reaction Mo(CH2CHCH2)Cp(CO)2* → Mo(CH2CHCH2)(CO)2* + (Cp)* on Mo(110) precovered with 4.6 O per nm², 1.75 nm² cell | harmonic transition-state theory on RPBE//rev-vdW-DF2 (remark: the barrier may be too high, as the path starts above the reactants' lowest state; DFT didn't follow the whole path; may be too fast, as any rise to the separated fragments isn't counted) | log10 of the forward rate constant in s⁻¹ at 200 °C -12.0 | log10 of the forward rate constant in s⁻¹ at 300 °C -7.5 | log10 of the forward rate constant in s⁻¹ at 400 °C -4.4
α-cristobalite SiO₂(101) surface with 4.9 single silanol groups/nm², reaction O-H* + SiH3Me → O-SiH2Me* + H2 (first ligand exchange), 1.63 nm² cell | RPBE//r²SCAN+rVV10 (remark: not checked against measurements) | adsorption energy prior to reaction (negative values indicate binding) 0.11 eV | ΔE_rxn (separated reactants → separated products) -0.55 eV | reaction energy ΔE at the best site sampled, with reactants and products at infinite separation -0.67 eV | reaction energy from isolated reactants to adsorbed products (before desorption) -0.50 eV | desorption energy of the gas-phase product -0.05 eV
vacancy-compensated Lu-doped Pca2₁ HfO₂, Lu on 6.25% of cation sites and vacancies on 1.56% of O sites, (111) film at 0% biaxial strain, one quasi-random Hf30Lu2O63 cell | PBEsol (remark: not checked against measurements) | a 5.232 Å | unit-cell edge b 5.028 Å | unit-cell dimension along the c axis 5.073 Å
Ge dangling bond backed by two Si and one Ge near the interface of SiO₂ on relaxed Si₀.₅Ge₀.₅(001), 0.5 Å into the Si0.5Ge0.5 from interface 2, total charge 0, reaction: Ge-H + H′2 → Ge-H′ + HH′ | HISS (remark: one path at one site in one model; the same calculation in HSE06 missed its lab check) | activation barrier in the forward direction 2.51 eV | reverse reaction barrier 2.52 eV | reaction energy, ΔE 0.00 eV
4H-SiC (space group P63mc), Al on Si's site next to interstitial F, on the hexagonal site of Si, net spin 1 μB at charge -1 and 0 μB at charge -2 | HSE06 (remark: one charge is never the lowest (negative U); the pair isn't bound at some charges; such values missed their lab check) | effective phonon energy ħΩ in charge state -1, along the -1/-2 configuration coordinate 36 meV | Franck–Condon energy E_FC in final charge state -2, from the ground-state geometry of initial charge state -1 1.11 eV | Huang–Rhys factor S for relaxation in charge state -2 from the geometry of charge state -1 18 | effective phonon energy ħΩ in charge state -2, along the -1/-2 configuration coordinate 59 meV | spectral width of the emission at T = 0 K (e⁻ capture, initial q = -1) 0.58 eV
wurtzite ZnO, B(O), charge +3, B relaxed off the site, like an interstitial beside a vacancy, no free-carrier scattering, 1e20 defects/cm³ | r²SCAN + T-matrix and Boltzmann transport (remark: this method missed its lab check on dopants that give free carriers; the defect's scattering is probably a little low) | κ_L (⊥ c, 300 K) 18.2 W/(m·K) | lattice contribution to the thermal conductivity in the c direction at 300 K 18.4 W/(m·K)
V atom inserted into amorphous Ru₅₀Zr₅₀, relaxed from the largest voids, mean over sites | r2SCAN (remark: a learned potential made the glass) | Bader charge of V at rest 0.43 e | V_B(V), relaxed site 13.6 Å^3 | μ(V) at the equilibrium site 0.7 Bohr magnetons | distance from V to its nearest neighbor at rest 2.32 Å
amorphous indium zinc oxide with an atomic In:Zn ratio of 1:2, O atom (bonded to 2 In and 2 Zn; to 1 In and 3 Zn without the defect; 2.72 Å from the defect) at an O vacancy with one H 3.9 Å away (charge -1; as H on metal; the missing O was bonded to 1 In and 3 Zn; the metals nearest to the vacant site are In at 1.7 Å, Zn at 1.8 Å, In at 2.4 Å, In at 2.5 Å and Zn at 3.2 Å) | r2SCAN (remark: not checked against measurements; a learned potential made the glass; it may ionize in a larger cell; metals trap two of the electrons, and in HSE06 such forms are almost never as stable as charge +1; includes a lasting rearrangement of the glass; without the cell's charged background, about 0.2 eV higher per unit of positive charge; with the core hole its sign may differ) | initial-state O 1s core-level binding energy shift relative to the O average in the defect-free film -0.31 eV | O 1s BE shift (initial state only, same atom, defective minus pristine) -0.18 eV
thermal ALD of Ni onto the Ni(111) surface, Ni(CH2CHCH2)Cp pulse then H₂O pulse, doses: 10 Pa for 2 s then 100 Pa for 10 s, with 5 s purges | a mean-field microkinetic model on optB88-vdW//rev-vdW-DF2 (worse than guessing on published processes) (remark: this model missed its lab check; the model has no sink for the precursor's carbon, so any that stays limits growth; self-limited growth) | net Ni growth per cycle at 300 °C 2.3 atoms/nm² | net Ni growth per cycle at 400 °C 2.6 atoms/nm²
gas-phase protonolysis TS for MoI₄ + (CH₃)₃CNH₂ → Mo((CH₃)₃CNH)I3 + HI, triplet path | ωB97X-D3(BJ) | distance between the H and I atoms of the bond being made 1.84 Å | Mayer bond order of the developing hydrogen–iodine bond 0.72
SiO₂/Si(001) structure after nitridation, O atom (bonded to 2 Si at 1.62 Å with an angle of 131°; 3.5 Å from the defect's centre; 2.0 Å into the amorphous SiO2 from the interface) at a Si dangling bond (backed by three Si) with added Cl (charge 0; 0.4 Å into the Si from the interface) in a stack | PBEsol ΔSCF on HSE06 geometries (remark: atoms' shifts narrowly missed their lab check; one small model of the interface) | O 1s binding energy shift relative to the average inside the defect-free amorphous SiO₂ -0.31 eV | initial-state component of the O 1s binding-energy shift, referenced to the average peak position inside the pristine a-SiO₂ -0.03 eV | core-hole relaxation contribution to the O 1s chemical shift vs. the defect-free a-SiO₂ interior average -0.28 eV
ZrO₂(1̄11) (monoclinic, clean surface), surface Zr atom (bonded to 6 O, and to Br of the adsorbate; 1.1 Å below the adsorbate-free surface's top heavy atom) beside intact adsorbed HBr, coverage 0.75 per nm² | r²SCAN ΔSCF on r²SCAN+rVV10 geometries (remark: its lab check passed, but had no case like this; at best metastable, as a reacted form is lower; less sure for a transition metal in a compound) | Zr 3d5/2 CLS relative to the substrate component 0.19 eV | initial-state contribution to the substrate-referenced zirconium 3d5/2 binding-energy shift 0.17 eV | final-state (screening) contribution to the Zr 3d5/2 binding energy shift from the substrate line 0.02 eV
ferroelectric orthorhombic HfO₂, W(Hf), net spin 3 μB at charge -1 and 2 μB at charge -2 | r2SCAN (remark: one charge is never the lowest (negative U); from an extrapolated curve; such values missed their lab check) | Franck–Condon energy E_FC in final charge state -2, from the ground-state geometry of initial charge state -1 1.13 eV | Huang–Rhys factor S for relaxation in charge state -2 from the geometry of charge state -1 43
amorphous gallium zinc oxide with an atomic Ga:Zn ratio of 1:2, O atom (bonded to 1 Ga and 3 Zn; 3.58 Å from the defect) at an O vacancy (charge +2; the missing O was bonded to 4 Zn; nearest metals Zn at 2.2 Å, Zn at 2.6 Å, Zn at 2.8 Å, Ga at 3.1 Å and Zn at 3.3 Å) | r2SCAN (remark: such values missed their lab check; a learned potential made the glass; includes a lasting rearrangement of the glass) | nuclear quadrupole coupling constant C_Q of ¹⁷O 2.13 MHz | quadrupolar asymmetry parameter η_Q 0.53
GaN(0001) with a 3/4 ratio of F to top-layer Ga, after replacement of 3.8 N per nm² with 3 F per N, reaction N(surface) + 3/2 F2(g) → 3 F(surface) + 1/2 N2(g), 1.05 nm² cell | rev-vdW-DF2//r²SCAN+rVV10 (remark: not checked against measurements; a rebuilt layer, which a real surface needn't reach; the polar slab has an unscreened field) | mean ΔE_rxn from zero up to this coverage -9.51 eV
H-terminated Si(001)-(2×1), band of the Ge-B stretch of BH2 bonded to two Ge (the lower in wavenumber of 2 such; one mode per cell) at the reacting site after the step BH3(g) + H* → BH2* + H2(g) (at a surface Ge atom next to Ge), 2.4 nm² cell | rev-vdW-DF2 (remark: not checked against measurements; the product may have lower forms) | integrated IR absorption intensity per cell, polarised along the surface normal 0.0 km/mol
amorphous indium zinc oxide with an atomic In:Zn ratio of 1:5, O atom (bonded to 2 In and 3 Zn; 3.03 Å from the defect) at interstitial H (charge -1; as H on metal; nearest metals In at 1.8 Å, Zn at 2.7 Å, In at 2.8 Å, Zn at 2.9 Å and Zn at 2.9 Å) | HSE06 on r²SCAN geometries (remark: such values missed their lab check; a learned potential made the glass; usually not the lowest form at this charge; includes a lasting rearrangement of the glass) | nuclear quadrupole coupling constant C_Q of ¹⁷O -1.31 MHz
Hf adatom on free-standing O-doped 1H-MoSe₂ monolayer (one upper-face Se replaced by O) | r²SCAN+rVV10 (remark: this method missed its lab check; at its deepest site the atom has taken the place of one Mo, which it pushed off; a lower state that displaces an atom of the sheet isn't counted) | binding energy at the most stable site, relative to the free atom (positive = bound) 4.64 eV | adsorption energy at the most stable site relative to bulk Hf, negative if more stable than the bulk 2.05 eV | energy change from an adatom on the pristine sheet to the most stable site -2.32 eV
Si₀.₅Ge₀.₅(100)(2×1) with two H per dimer (one on each atom), etch step (*Ge)(*Si)Si(OH)2 + H2O(g) + H2O(g) → (*Ge)Si(OH)3 + *SiH + H2O(g) (H2O breaking the Si-Si back bond, with a second H2O as the proton's relay; once the site has reacted with 1 H2O), at the Si that starts bonded to O at 1.64, O at 1.65, Si at 2.36 and Ge at 2.41 Å, whose 2.36 Å bond breaks, 1.22 nm² cell | HSE06-D3(BJ)//r²SCAN+rVV10 with a ωB97M-V cluster correction (remark: not checked against measurements; one random arrangement of the alloy; other bonds change too) | ΔE (separated reactants → separated products) -0.92 eV | reaction energy from separated reactants to adsorbed products -2.36 eV | desorption energy of the gas-phase product 1.44 eV
amorphous indium gallium oxide with an atomic In:Ga ratio of 2:1, Ga atom (bonded to 5 O at 1.89 to 2.00 Å), defect-free, quenched sample 3 | r2SCAN (remark: such values missed their lab check; a learned potential made the glass) | quadrupole interaction constant C_Q of the ⁷¹Ga nucleus 15.1 MHz | quadrupolar asymmetry parameter η_Q 0.70
Zr-doped cubic SrTiO₃ (Pm-3m) with 6.25% of the Ti sites substituted (1.0×10²¹ cm⁻³), periodic array of neutral dopants, at the undoped r2SCAN lattice, no spin-orbit coupling | LAK on r²SCAN geometries (remark: not checked against measurements; forms that distort the whole host were lower) | number of free charge carriers in the host bands per impurity atom 0.00
solid Co(C10H16)(C5Me5) (C10H16 has SMILES CC1=C(C)C(C)C(C)=C1C), molecular crystal, space group Pbca, 8 formula units per primitive cell, hypothetical packing copied from the Rh analogue | rev-vdW-DF2 | D_calc 1.243 g/cm³ | shortest lattice parameter 10.317 Å | intermediate unit cell dimension 14.835 Å | maximum cell length 23.068 Å
reaction SiH₂I₂(g) + SiHCl₃(g) → SiHI₂SiCl₃(g) + H₂(g) | r²SCAN-D4//ωB97X-D3(BJ) (remark: not checked against measurements) | ΔH of reaction at 298 K -0.3 kJ mol⁻¹
adsorbed CHCOH on Ir(100) | r²SCAN+rVV10//rev-vdW-DF2 (remark: the same calculation in rev-vdW-DF2 missed its lab check) | E_ads (negative if bound) -4.76 eV | formation energy taking CH₄(g), H₂O(g) and H₂(g) as reference states 1.23 eV